First-principles data

triclinic KNa₂BaFeTi₃Si₄O₁₈ (P1)
functional: r2SCAN+U
magnetic moment: 0.00 μB per atom

cubic FeNi₁₂Ge₃ (Im3̄m)
functional: DFT-r2SCAN
magnetic moment: 0.43 μB per atom

tetragonal DyPdAuSi₂ (I4̄m2)
functional: DFT-r2SCAN
remark: 4f moments left out
magnetic moment: 0.00 μB per atom

cubic Ti₆PdGaN₂ (Fm3̄m)
functional: DFT-r2SCAN
remark: the magnetic order is undecided
magnetic moment: 0.17 μB per atom